Formula & Symmetry & Case & Functional & Result \\
\hline
SrAgPt2Sn & I-4m2 & on the lattice of SrMgPt2Sn & r²SCAN & mean nearest-neighbor separation 2.786 Å; mean bond length between the Ag site and its 4 nearest neighbours 2.727 Å \\
2H-ZnS & - & +2.25% shear strain between [0001] and [11-20] & r²SCAN & mean nearest-neighbor separation 2.331 Å; minimum first-shell distance around S 2.331 Å; distance from sulfur to the furthest atom in its first coordination sphere 2.337 Å \\